Formula	Symmetry	System	Functional	Remark	Theoretical band gap E_g [eV]	lab value
Y5LiIn4	P4/mmm	at 3 GPa	rMS-RPBEl	-	0.00	-
NaAg3HfS4	P-43m, no. 215	-	SOGGA11	-	1.95	-
Ta4Co7Ag	R-3m	-3% uniaxial strain along [1-100]	r2SCAN+rVV10	-	0.00	-
VFeCoPd	Pmmm	-	r2SCAN	doubtful	0.00	-
TaMnCoAl	F-43m, no. 216	biaxially strained by +2.4% in the (110) plane	HSE03	-	0.95	-
Rb2SnClBr5	I4mm, no. 107	-	LAK	-	2.26	-
Ba2CuAgSb2	P-6m2, no. 187	-2% uniaxial deformation along [11-20]	HSE06	-	0.34	-
CTe2 (carbon ditelluride)	Cmce, no. 64	at 0.5 gigapascals	r2SCAN+D3(BJ)	-	0.44	-
dolomite CaMgC2O6	R-3, no. 148	-	evGW0@r2SCAN	-	9.20	-
C2N2S	Cmce, no. 64	fixed C2N2Se cell	HSE06+D3	-	5.28	-
CoPt4Ge3	I4/mmm	-	HSE06	-	0.00	-
infinite-layer SrCuO2	P4/mmm	-3.6% biaxial strain in the (100) plane, other dimensions held	r2SCAN	-	0.00	unstrained SrCuO2 (phase not stated): optical gap 1.8 eV (charge-transfer gap)